{"formula": "Ag2 Ga2 Se1 Te3(110) slab", "sg": "C2", "case": "terminated by Ag over Te, from the bulk band edges", "xc": "HSE06", "ionization energy [eV]": 5.3}
{"formula": "Se2 Te1(111) slab", "sg": "C2/m", "case": "terminated by Se2 Te1 over Se2 Te1, from the bulk band edges", "xc": "HSE06", "ionization energy [eV]": 5.2}
{"formula": "B3 Be2 K1 O7(11-2) slab", "sg": "C2/c", "case": "terminated by KBeO over Be, from the bulk band edges", "xc": "r²SCAN", "ionization energy [eV]": 6.8}
{"formula": "BeP2", "sg": "C2/c", "case": "(11-1) surface, ending in Be3P3 over BeP5, from the bulk band edges", "xc": "r²SCAN", "ionization energy [eV]": 5.1}